β-Si3N4(0001) functionalized with NH2 at 6.0/nm² and NH at 6.0/nm², band of the twist of NH2 bonded to Hf and Si (mixed with the N-N stretch of NH2 bonded to Hf and N; wag of NH2 bonded to Hf and N; the higher in wavenumber of 2 such; 2 modes per cell) at the reacting site after the step N-HfCl3* + N2H4 → N-HfCl2(NHNH2)* + HCl (earlier: HfCl4 binds at N-H and loses Cl as HCl), cell area 1.5 nm² | rev-vdW-DF2 (remark: such values missed their lab check in r2SCAN+rVV10; the product may have lower forms) | intensity-weighted band center in the harmonic approximation 1009 cm⁻¹
ZB ZnS(110) at a coverage of 1 H2S per top-layer Zn (2/3 as H2S*, 1/3 as SH* + H*), band of the free S-H stretch of hydrogen-bonded SH2 bonded to Zn (one mode per cell) at the reacting site after the step S-H* + HfCl4 → S-HfCl3* + HCl, cell area 1.2 nm² | rev-vdW-DF2 (remark: the product may have lower forms) | harmonic frequency 2512 cm⁻¹
α-cristobalite SiO2(101) with a single-silanol density of 4.9 nm⁻², band of the antisymmetric C-H stretch of CH3 bonded to Si (6 modes per cell) at the reacting site before the step O-SiMe3* + AlMe2(OiPr) → O-AlMe(OiPr)* + SiMe4 (earlier: SiMe3(NMe2) binds at O-H and loses NMe2 as HNMe2), cell area 1.6 nm² | r2SCAN+rVV10 (remark: such values missed their lab check in r2SCAN+rVV10) | intensity-weighted band center in the harmonic approximation 3094 cm⁻¹ | Morse estimate of the anharmonic vibrational wave number 2968 cm⁻¹ | vibrational wavenumber in the harmonic approximation with hydrogen exchanged for deuterium 2288 cm⁻¹
monoclinic zirconium dioxide, silicon substitutional on zirconium adjacent to a silicon substitutional on zirconium, charge +1, C1 symmetry, local vibrational mode: the 2nd highest of 3 | RPBE at r2SCAN's lattice (remark: its lab check passed, but had no case like this) | harmonic frequency calculated in the 72-atom host supercell with one k-point 863 cm⁻¹
zircon-type hafnium silicate, aluminum substitutional on silicon adjacent to a fluorine substitutional on oxygen, charge 0, Cs symmetry, local vibrational mode: the only one, in a phonon gap | PBEsol at r2SCAN's lattice (remark: its lab check passed, but had no case like this; may lie within the host's longitudinal optical band) | harmonic vibrational frequency 567 cm⁻¹
bare (10-10) surface of wurtzite ZnO, band of the symmetric Mo-O stretch of O bonded to Mo and three Zn (mixed with the Zn-O stretch of O bonded to Mo and three Zn; one mode per cell) at the reacting site after the step MoO2Cl2 → MoO2Cl* + Cl*, cell area 1.3 nm² | rev-vdW-DF2 (remark: such values missed their lab check in r2SCAN+rVV10; the product may have lower forms) | harmonic frequency 573 cm⁻¹
clean (2 × 1) Si(001) surface, band of the symmetric Ge-H stretch of GeH2 bonded to two Ge (one mode per cell) at the reacting site after the step Ge2H6(g) → Ge2H5* + H* (at the two atoms of one dimer (bare Ge and bare Ge)), cell area 2.4 nm² | rev-vdW-DF2 (remark: the product may have lower forms) | harmonic frequency 2007 cm⁻¹
bare β-Ga2O3(010), gain peak (mostly the antisymmetric deformation of CH3 bonded to Si; the higher in wavenumber of 2 such) in the infrared difference spectrum (after less before, reacting groups only, field normal to the surface, 20 cm-1 line width) of the step SiMe3(NMe2) → SiMe3* + NMe2*, 1.4 nm² cell | r2SCAN+rVV10 (remark: such values missed their lab check in r2SCAN+rVV10; the product may have lower forms) | harmonic frequency 1467 cm⁻¹
ZnTe [F-43m], P on Te's site next to a vacancy of Te, charge +1, Cs symmetry, local vibrational mode: the highest of 4, mainly a stretch of Zn-P | PBEsol at r2SCAN's lattice | harmonic frequency calculated in the 64-atom host supercell with one k-point 370 cm⁻¹
bare Ru(0001), band of the C-O stretch of CO bonded to Ru (one mode per cell) at the reacting site after the step CoCp(CO)2 → Co(C5H5)(CO)* + CO*, 1.0 nm² cell | rev-vdW-DF2 (remark: such values missed their lab check in r2SCAN+rVV10; the product may have lower forms) | harmonic frequency 1937 cm⁻¹
zinc-blende Si0.5Ge0.5 [F-43m], antimony substitutional on silicon adjacent to an oxygen interstitial, an ordered alloy, charge -1, Cs symmetry, local vibrational mode: the highest of 8, an asymmetric Si-O-Si stretch | PBEsol at r2SCAN's lattice | harmonic frequency calculated in the 64-atom host supercell with one k-point 617 cm⁻¹
amorphous InGaZnO4 slab bearing 6.9 OH per square nanometer of surface, band of the O-H stretch of OH bonded to Ga (one mode per cell) at the reacting site after the step O-Si(SiCl3)Cl2* + H2O → O-Si(SiCl3)Cl(OH)* + HCl (earlier: Si2Cl6 binds at O-H and loses Cl as HCl; SiCl3 = trichlorosilyl), cell area 1.2 nm² | rev-vdW-DF2 (remark: such values missed their lab check in r2SCAN+rVV10; one small patch, and a learned potential made the glass; the product may have lower forms) | harmonic frequency 3650 cm⁻¹
wurtzite aluminum nitride [P6_3mc], boron substitutional on aluminum adjacent to a calcium substitutional on aluminum, charge 0, Cs symmetry, local vibrational mode: the 2nd highest of 2 | RPBE at r2SCAN's lattice (remark: may lie within the host's longitudinal optical band) | harmonic vibrational frequency 939 cm⁻¹
zinc-blende gallium phosphide [F-43m], oxygen substitutional on phosphorus, charge +1, C3v symmetry, local vibrational mode: the 2nd highest of 2 found about its light atoms, in a phonon gap | r2SCAN (remark: its lab check passed, but had no case like this) | harmonic vibrational frequency 276 cm⁻¹ | harmonic frequency calculated in the 64-atom host supercell with one k-point 269 cm⁻¹ | harmonic wavenumber after ¹⁶O → ¹⁸O isotopic substitution of the defect's oxygen 267 cm⁻¹
diamond-cubic germanium [Fd-3m], nitrogen on a lattice site adjacent to an oxygen interstitial, at the measured lattice, charge -1, C1 symmetry, local vibrational mode: the highest of 4, an asymmetric Ge-O-Ge stretch | HSE06 | harmonic frequency calculated in the 64-atom host supercell with one k-point 863 cm⁻¹
hexagonal germania, yttrium substitutional on germanium adjacent to a hydrogen interstitial, charge 0, C1 symmetry, local vibrational mode: the 2nd highest of 4, a bend or wag of H across its bond to O | HSE06 at r2SCAN's lattice | harmonic frequency calculated in the 72-atom host supercell with one k-point 1173 cm⁻¹
zinc-blende aluminum arsenide [F-43m], arsenic vacancy adjacent to a hydrogen interstitial, charge -1, Cs symmetry, local vibrational mode: the 2nd highest of 5, a bend or wag of H across its bonds to Al and Al | HSE06 at r2SCAN's lattice | harmonic frequency calculated in the 64-atom host supercell with one k-point 489 cm⁻¹
zinc-blende indium phosphide [F-43m], phosphorus on the indium site adjacent to phosphorus on the indium site, charge -2, C1 symmetry, local vibrational mode: the 6th highest of 10 found about its light atoms, mostly of atoms other than the defect's P and P, in a phonon gap | r2SCAN (remark: its lab check passed, but had no case like this; further local modes may be missing) | harmonic vibrational frequency 273 cm⁻¹
hydroxylated monoclinic HfO2(-111), with 2.3 terminal OH and 2.3 bridging OH per nm², gain peak (mostly the antisymmetric stretch of H bonded to Hf and Si; the higher in wavenumber of 2 such) in the infrared difference spectrum (after less before, reacting groups only, field normal to the surface, 20 cm-1 line width) of the step O-H* + SiH3(NSi2H6) → O-SiH3* + disilazane, 1.3 nm² cell | r2SCAN+rVV10 (remark: such values missed their lab check in r2SCAN+rVV10; the product may have lower forms) | harmonic frequency 1676 cm⁻¹
pristine Ir(111) slab, band of the umbrella of CH3 bonded to Ir (one mode per cell) at the reacting site before the step Me* → CH2* + H* (earlier: Me is adsorbed alone), cell area 1.0 nm² | rev-vdW-DF2 (remark: such values missed their lab check in r2SCAN+rVV10) | harmonic frequency 1169 cm⁻¹
α-Al2O3(0001) (hydroxylated, bridging OH: 15.3 nm⁻²), band of the O-H stretch of OH bonded to Hf (3 modes per cell) at the reacting site before the step O-H* + O-Hf(OH)3* → (O)2Hf(OH)2* + H2O (earlier: HfCl4 binds at O-H and loses Cl as HCl, then H2O replaces the grafted group's Cl with OH, releasing HCl (three times)), cell area 1.4 nm² | PBEsol (remark: such values missed their lab check in r2SCAN+rVV10) | intensity-weighted band center in the harmonic approximation 3756 cm⁻¹
2H-tungsten disulfide, nitrogen substitutional on sulfur, 2H polytype, at the measured lattice, charge -1, C3v symmetry, local vibrational mode: the 3rd highest of 3, mostly of atoms other than the defect's N, in a phonon gap | PBEsol (remark: its lab check passed, but had no case like this) | harmonic vibrational frequency 199 cm⁻¹
rhombohedral LAO, hafnium substitutional on aluminum adjacent to a nitrogen substitutional on oxygen, charge +2, C1 symmetry, local vibrational mode: the only one found about its light atoms | RPBE at r2SCAN's lattice (remark: its lab check passed, but had no case like this) | harmonic vibrational frequency 885 cm⁻¹
hexagonal gallium nitride, boron substitutional on gallium adjacent to a nitrogen self-interstitial, charge 0, Cs symmetry, local vibrational mode: the 2nd highest of 10, shared by the defect's N and B | PBEsol at r2SCAN's lattice | harmonic vibrational frequency 947 cm⁻¹
2H-tungsten diselenide, niobium substitutional on tungsten adjacent to a hydrogen interstitial, 2H polytype, at the measured lattice, charge 0, C2v symmetry, local vibrational mode: the 2nd highest of 4 | RPBE | harmonic vibrational frequency 1354 cm⁻¹
hydroxylated hexagonal La2O3(0001) surface with 10.0 OH/nm², band of the bend of OH bonded to Hf and La (mixed with the bend of OH bonded to three La; one mode per cell) at the reacting site after the step O-HfCl3* + H2O → O-HfCl2(OH)* + HCl (earlier: HfCl4 binds at O-H and loses Cl as HCl), cell area 1.2 nm² | PBEsol (remark: such values missed their lab check in r2SCAN+rVV10; one of several forms of this termination; the product may have lower forms; less sure, as it couples to atoms that were held) | harmonic frequency 629 cm⁻¹
pristine Al(111) slab, band of the symmetric Mo-C stretch of C bonded to Mo and O (one mode per cell) at the reacting site after the step Mo(CO)6 → Mo(CO)5* + CO*, cell area 1.1 nm² | rev-vdW-DF2 (remark: such values missed their lab check in r2SCAN+rVV10; the product may have lower forms) | harmonic frequency 450 cm⁻¹
ZrSiO4 (zirconium silicate) [I4_1/amd], lanthanum substitutional on zirconium adjacent to a hydrogen interstitial, charge 0, C1 symmetry, local vibrational mode: the highest of 4, mainly a stretch of O-H | PBEsol at r2SCAN's lattice (remark: rough, as the stretch pulls hard on its neighbours) | harmonic frequency calculated in the 96-atom host supercell with one k-point 2774 cm⁻¹
diamond (111) face with all top-layer carbon atoms singly terminated by hydrogen, band of the antisymmetric Si-C stretch of CH3 bonded to Si (2 modes per cell) at the reacting site after the step C-H* + SiMe3(NMe2) → C-SiMe3* + HNMe2, cell area 0.9 nm² | r2SCAN+rVV10 (remark: the product may have lower forms) | intensity-weighted band center in the harmonic approximation 661 cm⁻¹ | vibrational wavenumber in the harmonic approximation with hydrogen exchanged for deuterium 553 cm⁻¹